Calculated properties

With Stillinger-Weber (force field), we obtain for Cd6ZnS3Te4 [R3m] a compression modulus of 49 GPa.
Calculations on Co3Lu2NiSi4 [C222] with PET-OMat-S (machine-learned potential) yield a compression modulus of 146 GPa.
Calculations on AlMnNbNi [F-43m] (on the lattice of NbMnIrAl) with PBEsol yield a compression modulus of 153 GPa.
Calculations on AgCu2I4 [P-42m] with MACE-MPA-0 (machine-learned potential) yield a compression modulus of 18 GPa.